periodic (001) heterostructure of rutile-structured TiO2 and SiO2, 2 and 2 cation planes in turn, stress-free, space group P-421m, the ideal rutile cell's axes a ≤ b
functional: DFT (LDA)
remark: the same calculation in PBEsol on the r2SCAN+rVV10 structure missed its lab check
a-axis high-frequency permittivity ε_∞: 5.66
optical dielectric constant along the b axis: 5.66
optical permittivity ε_∞ along c: 6.29

Cu grain boundary diffusion along the Σ9 (221)[1-10] symmetric tilt boundary in fcc Au
functional: DFT-r2SCAN
remark: this method missed its lab check
activation energy Q for diffusion parallel to [1-10], incl. any defect formation: 0.62 eV
activation energy Q for diffusion parallel to [11-4], incl. any defect formation: 1.04 eV

hydroxylated monoclinic HfO2(-111), with 2.3 terminal OH and 2.3 bridging OH per nm², P atom (in C4H10O3P; bonded to 3 O and C) of reacted BuPO3H2 (split into C4H10O3P (on Hf) and H (on O)), coverage 0.76 per nm²
functional: r²SCAN on r²SCAN+rVV10 geometries
remark: other products may be lower
Q_Bader of P (ground state): 3.52 e
Bader charge of P with the core hole (hole charge included): 2.83 e
increase in the adsorbate's Bader electron population with the core hole (an overestimate of the charge transfer): 0.18

substitutional nitrogen impurity (N_O) in an amorphous oxide of Ga and Zn in the atomic ratio 2:1, at an O site originally bonded to Ga at 1.82 Å, Ga at 1.84 Å, Zn at 1.95 Å
functional: DFT-HSE06
remark: a learned potential made the glass; not checked against measurements, and a related check on crystals missed; one site in one model
ΔE for filling V_O with ½N2 (q = 0 → -1, E_F = E_CBM, negative if favorable): -0.19 eV
ΔE for filling V_O with ½N2 (q = +2 → -1, E_F = E_CBM, negative if favorable): -1.35 eV

F-43m phase of InAs with C-for-As substitution at 6.25% of the As positions (doping level 1.1×10²¹ cm⁻³), periodic array of neutral dopants, at the undoped r2SCAN+rVV10 lattice, no spin-orbit coupling
functional: TASK on r²SCAN geometries
remark: not checked against measurements
free-hole count per dopant: 1

W at the Σ5 (310)[001] symmetric tilt grain boundary in fcc Cu, substituting for Cu, 1.24 solute atoms per nm²
functional: r²SCAN + Landauer transport
remark: this method missed its lab check on pure metals' clean boundaries; may not be converged
solute contribution to the specific grain boundary resistance: 0.254 fΩ m²
RA product: 0.407 fΩ m²
mean electron reflection probability: 31.8 %
area-normalized Landauer conductance: 0.7805 ×10¹⁵ S/m²

amorphous InGaZnO4, O atom (bonded to 1 In, 1 Ga and 2 Zn; 3.02 Å from the defect) at an O vacancy (charge 0; the missing O was bonded to 1 In and 3 Zn; nearest metals In at 1.6 Å, Zn at 1.8 Å, Zn at 2.2 Å, Zn at 2.6 Å and In at 3.2 Å)
functional: DFT-r2SCAN
remark: such values missed their lab check; a learned potential made the glass; the sign means little, as η is near 1
¹⁷O quadrupole coupling constant (C_Q): 2.57 MHz
EFG asymmetry parameter η: 0.92

Ruddlesden-Popper Sr2TiO4 with 4 Pb for Sr in 4 formula units, lowest arrangement found, stress-free, space group P21/m, the ideal Ruddlesden-Popper cell's axes a ≤ b, single domain at 0 K and fixed strain
functional: DFT-PBEsol
remark: the same calculation in r2SCAN+rVV10 missed its lab check
ΔD/(ε_0 ΔE) along a between E = ±1 MV/cm: 59.7
electric-field-induced polarisation in the a direction at 1 MV/cm: 5.20 μC cm⁻²
ESD at 1 MV/cm along a: 2.57 J/cm³

bixbyite In2O3 [Ia-3], Sn on In's site next to interstitial F, charge 0, on the In site with 6 O at 2.18 Å, atom: Sn with 6 O at 2.01 to 2.11 Å, part of the defect
functional: PBEsol ΔSCF on r²SCAN geometries
remark: such values missed their lab check, which had only other elements
Sn 3d BE shift referenced to the tin-on-indium defect with charge +1: -0.42 eV

initially clean TiN(100) with 2.8 nm⁻² N exchanged for O, 0.71 nm² cell
functional: r²SCAN+rVV10
Q_Bader (mean, before modification) of surface Ti that ends up bonded to 1 added O: 1.82 e
avg. Bader partial charge, surface Ti carrying 1 added O, after modification: 1.79 e
initial mean bond distance to back-bonded N neighbors, intact bonds, for surface Ti that takes up 1 added O: 2.095 Å
mean Ti–N back-bond length after modification, intact back bonds of surface Ti bonded to 1 added O: 2.077 Å

amorphous SiO2 with 4.1 OH per nm², reaction O-H* + WCl5 → O-WCl4* + HCl, 1.45 nm² cell
functional: HSE06-D3(BJ)//r²SCAN+rVV10
remark: r2SCAN+rVV10 missed its lab check on barriers; a lower path may exist; one patch of a glass that a learned potential made; the saddle may be that of another motion; the slab has a lower form
energy barrier with respect to the adsorbed state: 0.64 eV
E_TS relative to the separated reactants: -0.56 eV

polar orthorhombic (Pca21) ZrO2 with Be on 3.12% of the cation sites and compensating vacancies on 1.56% of the O sites, (111) film at -2% biaxial strain, one quasi-random Zr31BeO63 cell
functional: r²SCAN+rVV10
mean Bader charge on Be atoms: 1.76 e
mean Bader charge on Zr atoms: 2.68 e
mean Bader charge on O atoms: -1.35 e

5-atom Rh nucleus on a Ru(0001) substrate, lowest form found, unreacted with the surface
functional: DFT-PBEsol
remark: the same calculation in r2SCAN+rVV10 missed its lab check; a larger cell may hold a lower, longer shape
detachment energy of one atom to an isolated adatom: 0.82 eV

reaction Al(Me-amd)* → Al* + Me-amd* on Al/Ir-terminated IrAl(110), Me-amd: N,N'-dimethylacetamidinate
functional: harmonic transition-state theory on r²SCAN+rVV10//rev-vdW-DF2
remark: the same calculation in rev-vdW-DF2 missed its lab check on barriers; the saddle has no imaginary mode on a rigid slab; DFT didn't follow the whole path
log10(k_1/s⁻¹), forward step, T = 200 °C: -3.8
log10(k_1/s⁻¹), forward step, T = 300 °C: -1.3
log10(k_1/s⁻¹), forward step, T = 400 °C: 0.5
log10 of the backward rate constant in site⁻¹ s⁻¹ at 300 °C and unit coverages: 9.5

reaction Mo((CH3)3CNH)N* → MoN* + (CH3)3CNH* on Mo/N-terminated β-Mo2N(001)
functional: harmonic transition-state theory on RPBE//rev-vdW-DF2
remark: no saddle, as the path falls straight to the products
log10(k_1/s⁻¹), forward step, T = 200 °C: -1.2
log10(k_1/s⁻¹), forward step, T = 300 °C: 1.1
log10(k_1/s⁻¹), forward step, T = 400 °C: 2.7
log10 of the backward rate constant in site⁻¹ s⁻¹ at 300 °C and unit coverages: 10.1

m-ZrO2, substitutional Cl on the O site (ClO), charge 0, spin 1/2, on the O site with 3 Zr at a mean 2.09 Å, about C1 symmetry, nucleus: Zr with 7 O at 2.06 to 2.30 Å, 3.3 Å from the atom with the most spin
functional: r²SCAN on HSE06 geometries
remark: not checked against measurements
⁹¹Zr quadrupole coupling constant C_Q: -20.6 MHz

atomic N adsorbed on bare GaN(10-10), coverage 1.01 per nm², reacted: N2 (with N from the surface, unbound)
functional: r²SCAN+rVV10
remark: not checked against measurements; other products may be lower
E_ads for reactive adsorption from the gas phase (negative if exothermic): -3.33 eV

non-crystalline In-Ga oxide of metal composition In:Ga = 1:5, O atom (bonded to 3 Ga at 1.83 to 1.98 Å), defect-free, quenched sample 1
functional: LAK on r²SCAN geometries
remark: such values missed their lab check; a learned potential made the glass
¹⁷O quadrupole coupling constant (C_Q): 6.05 MHz

SiHCl adsorbed on Mo(321)
functional: r²SCAN+rVV10//rev-vdW-DF2
remark: the same calculation in rev-vdW-DF2 missed its lab check
formation energy E_f with respect to gaseous SiH4, HCl and H2: -3.35 eV

Si(100)-(2×1), with one F on each dimer atom, etch step (*Si)2(*SiF)Si• + Br2(g) → (*Si)2(*SiF)SiBr + Br(g) (the dangling bond taking Br from Br2), 1.18 nm² cell
functional: RPBE//r²SCAN+rVV10
remark: r2SCAN+rVV10 missed its lab check on barriers; no saddle was found; other bonds change too; semilocal DFT tends to lower or remove radicals' barriers
overall reaction barrier, taken as the greatest climb from any state to a later one on the energy profile including desorption: 1.09 eV

bare α-Al2O3(0001), Si atom (bonded to 2 H and 2 I, and to O of the surface) of intact adsorbed SiH2I2, coverage 0.73 per nm²
functional: r²SCAN ΔSCF on r²SCAN+rVV10 geometries
remark: its lab check passed, but had no case like this; at best metastable, as a reacted form is lower
Si 2p3/2 BE (vs. E_vac of the adsorbate-free surface, one-point calibration to experiment): 107.83 eV

LiNbO3 [R3c], LiNbO3-type structure, in shear on (0001) along [-1100], other stresses relaxed
functional: RPBE
τ_true at shear strain γ = 1.4%: 0.37 GPa
τ_true at shear strain γ = 3.5%: 1.07 GPa
τ_true at shear strain γ = 7%: 2.68 GPa
τ_true at shear strain γ = 10.5%: 4.24 GPa
τ_true at shear strain γ = 12.2%: 4.68 GPa

amorphous Ga-Zn oxide (Ga:Zn = 1:2), O atom (bonded to 4 Zn; 3.31 Å from the defect) at an O vacancy holding two H (charge +2; as one H on metal and a hydroxyl; the missing O was bonded to 2 Ga and 1 Zn; nearest metals Ga at 1.8 Å, Ga at 1.9 Å, Zn at 2.3 Å, Zn at 2.7 Å and Zn at 3.6 Å)
functional: LAK on r²SCAN geometries
remark: such values missed their lab check; a learned potential made the glass
¹⁷O quadrupole coupling constant (C_Q): 3.51 MHz

Pd5Sr [P6/mmm]
functional: r²SCAN+SOC
remark: not checked against measurements
ħ²ω_p² (Drude, E ∥ a): 17.3 eV²
square of the intraband plasma energy along the c axis: 28.0 eV²

amorphous In-Ga-Zn oxide (In:Ga:Zn = 4:1:1), O atom (of a hydroxyl; neighbours In at 2.13 Å (which has 5 O), In at 2.37 Å (5 O), In at 2.45 Å (6 O); H at 0.980 Å; 0.98 Å from the defect) at interstitial H (charge -1; as a hydroxyl; nearest metals In at 2.4 Å, Zn at 2.5 Å, In at 2.5 Å, In at 2.8 Å and In at 2.9 Å)
functional: HSE06 ΔSCF on r²SCAN geometries
remark: a learned potential made the glass; metals trap two of the electrons, and in HSE06 such forms are almost never as stable as charge +1; includes a lasting rearrangement of the glass; without the cell's charged background, about 0.2 eV higher per unit of positive charge
O 1s core-level shift (CLS) from the mean O binding energy in the pristine film: 1.28 eV

the reaction CHCHCHCHC* + O* → CCHCHCHC* + OH* on Rh(111)
functional: RPBE//rev-vdW-DF2
remark: not checked against measurements
reaction energy at infinite separation of the adsorbed species: 0.02 eV

bond scission of adsorbed CH2NH2 that gives CH2* and NH2* on the Al-terminated (110) surface of Al3Ti
functional: harmonic transition-state theory on r²SCAN+rVV10//rev-vdW-DF2
remark: the same calculation in rev-vdW-DF2 missed its lab check on barriers
log10(k_1/s⁻¹), forward step, T = 200 °C: 0.8
log10(k_1/s⁻¹), forward step, T = 300 °C: 3.1
log10(k_1/s⁻¹), forward step, T = 400 °C: 4.7
log10 of the backward rate constant in site⁻¹ s⁻¹ at 300 °C and unit coverages: -5.6

L10 CdPt
functional: PBEsol + Boltzmann transport with electron-phonon scattering
remark: the same calculation in r2SCAN missed its lab check on Hall coefficients for a constant mean free path; the functionals disagree on the Hall coefficient's sign
ordinary R_H at 295 K (H ∥ a, low-field limit, negative if electron-like): -0.604 ×10⁻¹⁰ m³/C
low-field ordinary R_H (295 K, H ∥ c): 1.74 ×10⁻¹⁰ m³/C
ordinary Hall effect (OHE) coefficient averaged over orientations at 295 K (weak field, negative for electrons): 0.178 ×10⁻¹⁰ m³/C
295 K Hall mobility calculated from directional means (phonon scattering only): 5.1 cm²/(V s)

gas-phase dissociative electron attachment e⁻ + Si(SiMe3)F3 → Si(SiMe3)F2 + F⁻
functional: B2GP-PLYP-D3(BJ)//ωB97X-D3(BJ)
remark: not checked against measurements
thermochemical threshold at 0 K: 3.43 eV

bulk SnF4 crystal [I4/mmm], etch reaction SnF4(s) + NH3(g) → SnF4(NH3)(g)
functional: HSE06-D3(BJ)//r²SCAN+rVV10
remark: only r2SCAN+rVV10 has a lab check's verdict
overall energy of reaction per atom etched: 0.47 eV

Al [Fm-3m], Mg on Al's site
functional: DFT-r2SCAN
remark: the same calculation in PBEsol missed its lab check
elastic dipole P, with P_ij = P δ_ij (positive for expansion of the host): 3.0 eV

bare RuAl(110) surface, C atom (in C5MoO5; bonded to O and Mo, and to 2 Ru and Al of the surface) of reacted Mo(CO)6 (split into C5MoO5 (on Al and Ru) and CO (on Al and Ru)), coverage 1.00 per nm²
functional: PBEsol ΔSCF on r²SCAN+rVV10 geometries
remark: not checked against measurements; other products may be lower
C 1s core-level shift (work function of the adsorbate-free surface added) with respect to C bound to O and Mo in gaseous molybdenum hexacarbonyl: -3.37 eV